Formula & System & Method & Remark & E_form per adsorbate (mean, 5.8 nm⁻², reference states NH3(g), H2(g)) [eV] \\
\hline
NH* on Hf/N-terminated HfN(100) & slab area 1.03 × 10⁻¹⁴ cm² per cell & RPBE//rev-vdW-DF2 & not checked against measurements; at best metastable in rev-vdW-DF2; the program warned about an electronic state; may be far too high, as forms that rebuild the surface were set aside & 0.09 \\